Calculated properties

r2SCAN with a full core hole gives an O atom (neighbours Ga at 1.86 Å (which has 4 O), Ga at 1.88 Å (4 O), Ga at 1.96 Å (3 O); 2.9 Å from the defect) at an O vacancy (charge 0; the missing O was bonded to 3 Ga; nearest metals Ga at 1.4 Å, Ga at 1.5 Å, Ga at 2.3 Å, Ga at 2.7 Å and Ga at 3.4 Å) in a-InGaO (In:Ga = 1:5) (remark: such values missed their lab check; a learned potential made the glass; includes a lasting rearrangement of the glass) a shift of the onset of the O K-edge absorption (relative to the same atom without the defect) of 0.03 eV and a shift of the centroid of the O K-edge absorption (relative to the same atom without the defect) of -0.17 eV.
r2SCAN with half a core hole predicts that a hydroxyl's O at interstitial H (charge +1) in amorphous InGaZnO_x (In/Ga/Zn molar ratio 5/1/6) (remark: such values missed their lab check; a learned potential made the glass; some sites aren't minima in HSE06; some sites include a lasting rearrangement of the glass) has a shift of the onset of the O K-edge absorption (relative to the same atom without the defect, mean over the 11 sites where it's bonded to 2 In and 1 Zn) of 2.10 eV, a shift of the onset of the O K-edge absorption (relative to the same atom without the defect, mean over the 7 sites where it's bonded to 3 In) of 2.13 eV, a shift of the onset of the O K-edge absorption (relative to the same atom without the defect, mean over the 8 sites where it's bonded to 1 In and 2 Zn) of 2.11 eV, a shift of the centroid of the O K-edge absorption (relative to the same atom without the defect, mean over 30 sites) of 1.44 eV, a shift of the centroid of the O K-edge absorption (relative to the same atom without the defect, lowest of 30 sites) of 1.08 eV and a shift of the centroid of the O K-edge absorption (relative to the same atom without the defect, highest of 30 sites) of 2.04 eV.
r2SCAN with half a core hole predicts that an O atom (neighbours Ga at 1.82 Å (which has 4 O), Ga at 1.94 Å (5 O), Ga at 1.96 Å (5 O); 2.17 Å from the defect) at an O vacancy (charge +2; the missing O was bonded to 2 In and 1 Ga; nearest metals Ga at 2.1 Å, In at 2.2 Å, In at 2.4 Å, Ga at 2.9 Å and Ga at 3.4 Å) in a-InGaO (In:Ga = 1:2) (remark: such values missed their lab check; a learned potential made the glass) has a shift of the onset of the O K-edge absorption (relative to the same atom without the defect) of 0.33 eV and a shift of the centroid of the O K-edge absorption (relative to the same atom without the defect) of -0.02 eV.
LAK with a full core hole on r2SCAN geometries predicts that an O atom (of a hydroxyl; neighbours Ga at 1.96 Å (which has 5 O), Ga at 2.28 Å (5 O), In at 2.28 Å (6 O); H at 0.990 Å; 0.99 Å from the defect) at interstitial H (charge +1; as a hydroxyl; nearest metals Ga at 2.4 Å, In at 2.6 Å, Ga at 2.7 Å, In at 2.7 Å and Ga at 2.8 Å) in a-InGaO (In:Ga = 2:1) (remark: such values missed their lab check; a learned potential made the glass) has a shift of the onset of the O K-edge absorption (relative to the same atom without the defect) of 1.94 eV and a shift of the centroid of the O K-edge absorption (relative to the same atom without the defect) of 0.76 eV.
r2SCAN with half a core hole gives an O atom (of a hydroxyl; neighbours In at 2.12 Å (which has 6 O), In at 2.12 Å (6 O); H at 0.966 Å; 0.97 Å from the defect) at interstitial H (charge +1; as a hydroxyl; nearest metals In at 2.5 Å, In at 2.5 Å, Ga at 2.5 Å, Ga at 2.5 Å and In at 2.9 Å) in amorphous InGaZnO_x (In/Ga/Zn molar ratio 2/1/1) (remark: such values missed their lab check; a learned potential made the glass) a shift of the onset of the O K-edge absorption (relative to the same atom without the defect) of 2.10 eV and a shift of the centroid of the O K-edge absorption (relative to the same atom without the defect) of 0.98 eV.
r2SCAN with a full core hole gives an O atom (neighbours In at 2.06 Å (which has 5 O), In at 2.10 Å (5 O), In at 2.17 Å (5 O); 2.54 Å from the defect) at an O vacancy (charge 0; the missing O was bonded to 3 In and 1 Ga; nearest metals Ga at 1.5 Å, In at 2.2 Å, In at 2.2 Å, In at 2.8 Å and In at 3.6 Å) in amorphous InGaZnO_x (In/Ga/Zn molar ratio 10/1/1) (remark: such values missed their lab check; a learned potential made the glass; the structure isn't a minimum in HSE06; includes a lasting rearrangement of the glass) a shift of the onset of the O K-edge absorption (relative to the same atom without the defect) of -0.05 eV and a shift of the centroid of the O K-edge absorption (relative to the same atom without the defect) of -0.24 eV.
r2SCAN with a full core hole predicts that an O atom (of a hydroxyl; neighbours Ga at 1.88 Å (which has 4 O), Ga at 1.88 Å (4 O); H at 1.015 Å; 1.01 Å from the defect) at interstitial H (charge +1; as a hydroxyl; nearest metals Ga at 2.4 Å, Ga at 2.6 Å, Zn at 2.6 Å, Ga at 2.6 Å and Zn at 3.2 Å) in a-GaZnO (Ga:Zn = 2:1) (remark: such values missed their lab check; a learned potential made the glass) has a shift of the onset of the O K-edge absorption (relative to the same atom without the defect) of 1.52 eV and a shift of the centroid of the O K-edge absorption (relative to the same atom without the defect) of 1.22 eV.
LAK with a full core hole on r2SCAN geometries predicts that an O atom (of a hydroxyl; neighbours In at 2.23 Å (which has 5 O), In at 2.25 Å (5 O), In at 2.29 Å (6 O); H at 0.993 Å; 0.99 Å from the defect) at interstitial H (charge +1; as a hydroxyl; nearest metals Zn at 2.3 Å, In at 2.6 Å, In at 2.7 Å, In at 2.8 Å and In at 3.0 Å) in amorphous In-Zn oxide (In:Zn = 2:1) (remark: such values missed their lab check; a learned potential made the glass) has a shift of the onset of the O K-edge absorption (relative to the same atom without the defect) of 2.11 eV and a shift of the centroid of the O K-edge absorption (relative to the same atom without the defect) of 1.19 eV.